DFT results

* amorphous InGaZnO4, O atom (bonded to 2 In and 2 Zn; to 2 In and 1 Zn without the defect; 3.94 Å from the defect) at an O vacancy (charge +2; the missing O was bonded to 1 In, 1 Ga and 1 Zn; nearest metals Zn at 2.0 Å, Ga at 2.3 Å, In at 2.5 Å, Ga at 3.1 Å and Ga at 3.3 Å): DFT-r2SCAN (remark: such values missed their lab check; a learned potential made the glass) ¹⁷O quadrupolar coupling constant C_Q -2.17 MHz, asymmetry parameter η of the electric field gradient tensor 0.62